DFT results

Formula; Symmetry; Method; Result
MnFe₄Ni₁₅; P4/mmm, no. 123; r2SCAN; "magnetisation 1.43 T; spin polarisation at Fermi level -45 %"
NaEuW2O8; I-4; r2SCAN; magnetisation 0.45 T
Y₃Sc₃RuBi₂; P6̄2m, no. 189; r2SCAN+rVV10; "magnetisation 0.028 T; spin polarisation at Fermi level 37 %"
Pu₂TcAu; P4/mmm, no. 123; r2SCAN; "magnetisation 1.36 T; spin polarisation at Fermi level 75 %"
Zr3TaCo8; R3m; r2SCAN; "magnetisation 0.65 T; spin polarisation at Fermi level 39 %"
Ag₄MnCl₆F; F4̄3m, no. 216; r2SCAN+U+rVV10; "magnetisation 0.15 T; spin polarisation at Fermi level 100 %"
NiPt₃; R3̄m, no. 166; r2SCAN; "magnetisation 0.34 T; spin polarisation at Fermi level 19 %"
MnCr₂MoO₈; Cmmm, no. 65; r2SCAN+U; "magnetisation 0.87 T; spin polarisation at Fermi level 100 %"